transition-state theory on r²SCAN+rVV10 (no better than guessing on published processes) gives the initial uptake of bis(ethylcyclopentadienyl)ruthenium after the inhibitor 1,3-dimethylimidazol-2-ylidene (100 Pa; a full layer wherever it stays) on bare TiN(100) versus amorphous Si3N4 with 4.3 NH2 and 4.3 NH per nm² (precursor at 10 Pa) (remark: this method missed its lab check on sticking probabilities; first steps on ideal surfaces, not a film's selectivity; one patch of a glass that a learned potential made; the slab has a lower form; this approach missed its lab check on selectivity; uptake on Si3N4 is rough; uptake on TiN(100) is rough) a log10 of the uptake rate on TiN(100) over that on Si3N4 (250 °C) of 4.5 and a log10 of the uptake rate on TiN(100) over that on Si3N4 (350 °C) of 3.9.